{"compound": "(101)-oriented alpha-cristobalite SiO2 with 4.9 Q3 Si-OH surface sites per nm²", "system": "loss peak (mostly the umbrella of CH3 bonded to Si) in the infrared difference spectrum (after less before, reacting groups only, field normal to the surface, 20 cm-1 line width) of the step O-SiMe3* + [AlMe2(OiPr)]2 → O-Al2Me3(OiPr)2* + SiMe4 (earlier: SiMe3(NMe2) binds at O-H and loses NMe2 as HNMe2), computational cell 1.6 nm² in area", "method": "r2SCAN+rVV10", "remark": "not checked against measurements; the product may have lower forms", "IR intensity loss per cell (equivalent single line of the same peak height) [km/mol]": 16}
{"compound": "hydroxylated α-Al2O3(0001), with 15.3 bridging OH per nm²", "system": "loss peak (mostly the O-H stretch of weakly hydrogen-bonded OH bonded to two Al; the lower in wavenumber of 2 such) in the infrared difference spectrum (after less before, reacting groups only, field normal to the surface, 20 cm-1 line width) of the step O-H* + O-SiMe2(NMe2)* → (O)2SiMe2* + HNMe2 (earlier: SiMe2(NMe2)2 binds at O-H and loses NMe2 as HNMe2), 1.4 nm² cell", "method": "r2SCAN+rVV10", "remark": "not checked against measurements; the product may have lower forms", "IR intensity loss per cell (equivalent single line of the same peak height) [km/mol]": 14}